Be3Ti (R-3m) by DFT (r2SCAN) → bulk modulus B0 129 GPa
Ac6PtI10 (P-1) by hybrid DFT (HSE06) → calculated direct band gap 0.70 eV
Ho2TeS2 (Immm) by r2SCAN+rVV10 (remark: 4f moments left out) → net magnetic moment μ 0.00 μB/atom
KH4BO4 (I-4) by hybrid DFT (HSE06) → calculated direct band gap 7.54 eV
CrClF (Pmmn) by DFT (PBE) → calculated band gap Eg 1.28 eV
EuMgC2O6 (Pmc2_1) by DFT (r2SCAN) → ΔHf -2.21 eV per atom
Ta3GdC4 (R-3m) by DFT (r2SCAN) → calculated density 12.76 g cm⁻³, decomposition energy (negative if stable) -8 meV atom⁻¹, cohesive energy per atom 7.92 eV per atom, D(EF) 0.23 per eV per atom
OsEu2H6 (I4/mmm) by DFT (r2SCAN) → ΔHf -0.52 eV per atom
Cs4Zn2TeS3 (Pmc21) by HSEsol → net magnetic moment μ 0.00 μB/atom
LaCs3F6 (Fm-3m) by DFT (r2SCAN) → calculated band gap Eg 6.05 eV
witherite (BaCO3) (Pnma) by DFT (PBE) → calculated direct band gap 4.24 eV
AgBaF6 (P-1) by r2SCAN+rVV10 → energy cost of F2 loss 1.16 eV per molecule, mass loss as F2 in the first decomposition step 5.3 %